orthorhombic Pd5Ag intermetallic in Cmmm was studied in r2SCAN meta-GGA, where its Pd 4d orbital occupancy per atom equals 9.3, its EF-referenced center of mass of the occupied Pd 4d partial DOS equals -2.33 eV, its Ag 4d orbital occupancy per atom equals 9.8 and its EF-referenced center of mass of the occupied Ag 4d partial DOS equals -4.16 eV. Within HSE06 hybrid DFT, trigonal calcium silver chromium fluoride CaAgCrF6 in P-31c is found to have a maximum absolute local magnetic moment on Cr (atomic-sphere integration) of 2.44 Bohr magnetons. monoclinic Ca8Pt2Cu intermetallic in Cm was studied in r2SCAN meta-GGA, where its elastic tensor component C44 equals 8.6 GPa, its elastic tensor component C55 equals 11.0 GPa, its elastic tensor component C66 equals 3.7 GPa, its elastic tensor component C15 equals -6.5 GPa, its elastic tensor component C25 equals -0.6 GPa and its elastic tensor component C35 equals 4.0 GPa. Within r2SCAN+rVV10, triclinic C7H13ClOPdS in P-1 is found to have a formation energy of -0.2 eV/atom. Within r2SCAN+rVV10, hexagonal francium potassium bismuth antimonide Fr4K2BiSb in P-6m2 is found to have a me* of 0.12 m₀. Within r2SCAN+rVV10, rhombohedral tin(IV) sulfide in R-3m is found to have an electron effective mass in the ab plane of 0.37 m₀ and an electron m* (∥ c) of 2.1 m₀. orthorhombic MgTeO4 in Pnc2 was studied in r2SCAN meta-GGA, where its average Bader volume per Mg atom equals 4.7 Å³, its average Bader volume per Te atom equals 8.6 Å³ and its average Bader volume per O atom equals 13.1 Å³. Within HSE06 hybrid DFT, tetragonal Rb5PtO2Se in P4/mmm is found to have a calculated band gap of 1.6 eV. orthorhombic SrCaGa4 intermetallic in Immm was studied in r2SCAN meta-GGA, where its reflectance at 450 nm equals 33 %, its reflectance at 550 nm equals 49 %, its reflectance at 633 nm equals 53 % and its reflectance at 650 nm equals 53 %. Within r2SCAN meta-GGA, monoclinic NbPd2Pt3 intermetallic in P2_1/m is found to have an elastic tensor component C11 of 366 GPa, an elastic tensor component C12 of 213 GPa, an elastic tensor component C13 of 142 GPa, an elastic tensor component C22 of 335 GPa, an elastic tensor component C23 of 198 GPa and an elastic tensor component C33 of 373 GPa. monoclinic C11H11NO4 in P2_1 was studied in r2SCAN+rVV10, where its Vzz(N) equals -8.57 ×10²¹ V/m², its N-site field-gradient asymmetry parameter equals 0.30, its magnitude of CQ(N) equals 4.24 MHz and its max. NQR freq. (N) equals 3.50 MHz. monoclinic potassium selenate tellurate in C2/c was studied in r2SCAN meta-GGA, where its Vzz(K) equals 0.95 ×10²¹ V/m², its K-site field-gradient asymmetry parameter equals 0.36, its magnitude of CQ(K) equals 1.39 MHz, its max. NQR freq. (K) equals 0.709 MHz, its Vzz(Te) equals -1.86 ×10²¹ V/m² and its Te-site field-gradient asymmetry parameter equals 0.94. Within r2SCAN+U, tetragonal cesium rubidium manganese fluoride Cs2RbMnF6 in I4/m is found to have a me* of 5.00 m₀. Within r2SCAN+rVV10, triclinic C16H8Br2F4N2 in P-1 is found to have a magnitude of CQ(Br) of 636 MHz and a max. NQR freq. (Br) of 318 MHz. Zr2PTe in P63/mmc was studied in r2SCAN meta-GGA, where its Zr 4d partial density of states at the Fermi level per eV per Zr atom equals 0.63, its P 3p partial density of states at the Fermi level per eV per P atom equals 0.052, its Te 5s partial density of states at the Fermi level per eV per Te atom equals 0.012 and its Te 5p partial density of states at the Fermi level per eV per Te atom equals 0.11. Within r2SCAN+U, monoclinic RbFeBP2O8(OH) in P2_1/c is found to have a largest sphere-integrated spin magnetic moment of 4.04 Bohr magnetons, an average spin splitting in the highest 1 eV of occupied states of 0.013 eV, an average spin splitting within 1 eV above the conduction band minimum of 0.001 eV and a relative energy of the lowest-lying non-altermagnetic spin structure (lowest altermagnet taken as zero) of 0.2 meV per magnetic atom. Within r2SCAN meta-GGA, tetragonal Mg5Ga4Bi intermetallic in P4/mmm is found to have a Mg–Ga nearest-neighbor distance of 2.89 angstrom and a closest Bi–Bi contact distance of 3.31 angstrom. orthorhombic strontium niobium nitride Sr5NbN5 in Pbcm was studied in r2SCAN meta-GGA, where its me* equals 0.43 m₀. Within r2SCAN meta-GGA, La5Ru in C2/m is found to have a formation energy of -0.1 eV/atom. Within r2SCAN meta-GGA, rhombohedral sodium thallium silver fluoride Na2TlAgF6 in R3 is found to have a VB1–VB2 splitting of 0.00 eV. Within r2SCAN meta-GGA, orthorhombic HfZrP2S2 in Imm2 is found to have a Hf 5d partial density of states at the Fermi level per eV per Hf atom of 0.26, a Zr 4d partial density of states at the Fermi level per eV per Zr atom of 0.29, a P 3p partial density of states at the Fermi level per eV per P atom of 0.13 and a S 3p partial density of states at the Fermi level per eV per S atom of 0.052. BaTiRhP2 in I-4m2 was studied in r2SCAN meta-GGA, where its average Bader volume per Ba atom equals 26.0 Å³, its average Bader volume per Ti atom equals 10.1 Å³, its average Bader volume per Rh atom equals 19.8 Å³ and its average Bader volume per P atom equals 24.1 Å³. Within r2SCAN+U+rVV10 shifted to the HSE06 gap, triclinic sodium thallium titanium chloride Na2TlTiCl6 in P1 is found to have a static refractive index n(0) of 1.80, an electronic dielectric constant of 3.25, a refractive index at 589 nm of 1.85, a zero-frequency electronic birefringence Δn(0) of 0.019, a birefringence at a wavelength of 589 nm of 0.023 and a direct absorption edge (α = 1 μm⁻¹) of 2.81 eV. monoclinic lanthanum yttrium germanide La2YGe2 in C2/m was studied in r2SCAN meta-GGA, where its Drude plasma energy ħΩ_p equals 1.10 eV, its √⟨v_F²⟩ equals 1.85 ×10⁵ m/s, its interconnect figure of merit ρλ equals 82.4 ×10⁻¹⁶ Ω m², its minimum plasma energy ħω_p equals 0.68 eV, its maximum plasma frequency equals 1.46 eV and its ρλ product along the best axis equals 46.3 ×10⁻¹⁶ Ω m². Within r2SCAN meta-GGA, ScZr2As in Cmcm is found to have a relative change in magnetic moment per unit volumetric strain, (dM/M)/(dV/V) of 2.62 and a bulk modulus of elasticity of 97.9 GPa. Within r2SCAN meta-GGA, Sr7Ca in Fm-3m is found to have a cell volume per atom of 55 Å^3/atom. orthorhombic GeSeBr2 in Pnna was studied in r2SCAN+rVV10, where its barycentre of the filled part of the Br 4p band referenced to the valence band edge Ev equals -2.04 eV. tetragonal silver magnesium gallium selenide AgMg2GaSe4 in I-42m was studied in r2SCAN+rVV10, where its bulk modulus K equals 55 GPa. tetragonal CrCo4Ni intermetallic in P4/mmm was studied in r2SCAN meta-GGA, where its G equals 99.6 GPa, its Young modulus equals 259 GPa, its Poisson's ratio equals 0.30, its D_calc equals 8.88 g cm⁻³, its bulk modulus of elasticity equals 216 GPa and its universal anisotropy index (5G_V/GR + KV/KR − 6) equals 2.0. In2GaBi in P21/m was studied in r2SCAN+rVV10, where its In 5s orbital occupancy per atom equals 1.2, its EF-referenced center of mass of the occupied In 5s partial DOS equals -4.95 eV, its In 5p orbital occupancy per atom equals 1.8, its EF-referenced center of mass of the occupied In 5p partial DOS equals -3.52 eV, its Ga 4s orbital occupancy per atom equals 1.3 and its EF-referenced center of mass of the occupied Ga 4s partial DOS equals -5.69 eV. Within r2SCAN meta-GGA, Ti4Fe3Pt in P4/mmm is found to have a small-sphere absorption in water over the 400–700 nm range of 12 μm²/μm³ and a small-sphere absorption in water over the 700–1350 nm range of 4.7 μm²/μm³. Within HSE06 hybrid DFT, monoclinic C9H15NO in P2_1 is found to have a calculated Eg^dir of 6.45 eV and a calculated E_gap with SO coupling of 6.41 eV.